{"compound": "MgZnSi2O6", "space_group": "R3", "method": "rigid-ion Morse (force field)", "GH [GPa]": 78.39, "VRH-averaged elastic modulus E [GPa]": 207.2, "elastic stiffness c11 [GPa]": 369.3, "elastic stiffness c12 [GPa]": 160.0, "elastic stiffness c13 [GPa]": 82.18, "elastic stiffness c33 [GPa]": 364.0}
{"compound": "K₂Al₂ZrO₆", "space_group": "R3̄m, #166", "method": "r²SCAN", "electron band mass [mₑ]": 0.49}
{"compound": "wurtzite aluminum nitride", "system": "carbon-on-nitrogen substitution, 1 in 18", "method": "rSCAN", "M_tot per cell [Bohr magnetons]": 1, "maximum local spin moment [Bohr magnetons]": 0.312}
{"compound": "MgZn2-type HfAl₂", "system": "(101̄0) facet, 9.0 Å film", "method": "LDA", "remark": "doubtful: it includes the strain energy of another functional's geometry", "surface formation energy [J m-2]": 1.93}
{"compound": "SnSb₂Se₂Te₂", "space_group": "R3m, #160", "system": "two-dimensional (2D) nanosheet, 1 layer", "method": "rVV10", "average nearest-neighbor distance ⟨dNN⟩ [angstrom]": 2.975, "z_max − z_min of the atomic positions [angstrom]": 11.28, "a [angstrom]": 4.248}
{"compound": "Mg₂CdZn₃O₆", "space_group": "R3, #146", "method": "r²SCAN+rVV10", "energy of mixing ΔE_mix (reference states: MgZnO₂ and CdZnO₂, both in space group P3m1) [meV atom⁻¹]": -6.417}
{"compound": "ordered InTe₀.₅Se₀.₅", "space_group": "P3m1, #156", "method": "r²SCAN", "remark": "doubtful: it includes the strain energy of another functional's geometry", "E_f [eV atom⁻¹]": -0.55}
{"compound": "MgZnSn₂O₆", "space_group": "R3, #146", "method": "rigid-ion Morse (force field)", "GH [GPa]": 76.50, "VRH-averaged elastic modulus E [GPa]": 197.7, "highest zone-center phonon frequency of the computed cell [cm⁻¹]": 768.2, "energy of mixing ΔE_mix (reference states: ZnSnO₃ and MgSnO₃, both in space group R32) [meV atom⁻¹]": -0.234, "νH": 0.292, "polycrystalline longitudinal sound velocity [km s⁻¹]": 6.456}